DFT results

IrPt2Sn4 (R-3m)
functional: HSEsol
near-Fermi-level density of states (DOS, window half-width ≈ 0.2 eV): 0.284 states/eV per atom

C$_{2}$NTi$_{8}$ (C2/m), (001) face, 13.4 Å thick film
functional: r2SCAN
near-Fermi-level density of states (DOS, window half-width ≈ 0.2 eV): 0.871 states/eV per atom

intermetallic CaZnIn$_{4}$ (Cmcm), (110) face, 4.3 Å thick film
functional: HISS
near-Fermi-level density of states (DOS, window half-width ≈ 0.2 eV): 0.355 states/eV per atom

intermetallic Ti$_{5}$VGa$_{6}$ (Immm), (001) face, 11.7 Å thick film
functional: BEEF-vdW
near-Fermi-level density of states (DOS, window half-width ≈ 0.2 eV): 0.780 states/eV per atom

intermetallic HfTaAg (P4/nmm), (101) face, 12.8 Å thick film
functional: LDA
near-Fermi-level density of states (DOS, window half-width ≈ 0.2 eV): 0.967 states/eV per atom

CoPt5Cu4 (P4/mmm)
functional: PBEsol
near-Fermi-level density of states (DOS, window half-width ≈ 0.2 eV): 0.890 states/eV per atom
spin polarisation near the Fermi level: -19.30 %
Hill shear modulus: 82.91 GPa
E$_{Hill}$: 222.2 GPa
C11: 380.1 GPa
C12: 140.1 GPa

NpH2 (Fm-3m), (111) surface, 14.8 Å film
functional: rVV10
remark: not the ground state
near-Fermi-level density of states (DOS, window half-width ≈ 0.2 eV): 0.921 states/eV per atom
spin polarisation near the Fermi level: 68.77 %
largest on-site spin moment: 3.031 Bohr magnetons

intermetallic FeRhPd (P4/nmm), (110) face, 5.7 Å thick film
functional: r2SCAN
near-Fermi-level density of states (DOS, window half-width ≈ 0.2 eV): 0.929 states/eV per atom
spin polarisation near the Fermi level: -27.01 %
largest on-site spin moment: 3.345 Bohr magnetons